Computed values

Within r²SCAN, Al substituting for Hf at the (-111) twin boundary in monoclinic HfO2 (substituting on the most open Hf site, charge -1, one solute atom per 1.32 nm²) (remark: not checked against measurements; no finite-size charge correction; the two grains differ in potential) is found to have a segregation energy from a substitutional site in bulk HfO2 (negative if bound) of -0.55 eV.